Computed values

TcTiHg₃O₃F₇ (space group Pc)
functional: r2SCAN with independent particles and HSE06's gap, at long wavelengths
long-wave birefringence by independent particles: 0.489
long-wave refractive index by independent particles: 2.19

NiY₆I₁₀ (space group P-1)
functional: r2SCAN+rVV10 with independent particles and HSE06's gap, at long wavelengths
long-wave birefringence by independent particles: 0.126

Sn₂GaBr₅ (space group P2₁/c)
functional: r2SCAN+rVV10 with independent particles and HSE06's gap, at long wavelengths
long-wave birefringence by independent particles: 0.080
long-wave refractive index by independent particles: 2.32

chlorine monofluoride (space group P2₁/c)
functional: r2SCAN+rVV10 with independent particles and HSE06's gap, at long wavelengths
long-wave birefringence by independent particles: 0.574
long-wave refractive index by independent particles: 1.84

UO2F2 (space group R-3m)
functional: r2SCAN+rVV10 with independent particles and HSE06's gap, at long wavelengths
long-wave birefringence by independent particles: 0.303
long-wave refractive index by independent particles: 1.68

Tl₂PoI₆ (space group Fm-3m)
functional: r2SCAN+rVV10 with independent particles and r2SCAN+rVV10's gap, at long wavelengths
long-wave birefringence by independent particles: 0.000
long-wave refractive index by independent particles: 2.73

stannous tungstate (space group C2/c)
functional: r2SCAN with independent particles and HSE06's gap, at long wavelengths
long-wave birefringence by independent particles: 0.163
long-wave refractive index by independent particles: 2.25

cubic double perovskite MoCaBa₂O₆
functional: r2SCAN with independent particles and HSE06's gap, at long wavelengths
long-wave birefringence by independent particles: 0.000
long-wave refractive index by independent particles: 2.14

Hg₆PF₉Te₄ (space group I4/m)
functional: r2SCAN with independent particles and HSE06's gap, at long wavelengths
long-wave birefringence by independent particles: 0.043
long-wave refractive index by independent particles: 2.26

SnK₂I₄ (space group C2/m)
functional: r2SCAN+rVV10 with independent particles and HSE06's gap, at long wavelengths
long-wave birefringence by independent particles: 0.072
long-wave refractive index by independent particles: 1.99

Cd₃Se₃O₁₀ (space group P2₁)
functional: r2SCAN with independent particles and HSE06's gap, at long wavelengths
long-wave birefringence by independent particles: 0.083
long-wave refractive index by independent particles: 1.86

SrNa₂K₂P₂ (space group R-3m)
functional: r2SCAN+rVV10 with independent particles and HSE06's gap, at long wavelengths
long-wave birefringence by independent particles: 0.033
long-wave refractive index by independent particles: 2.52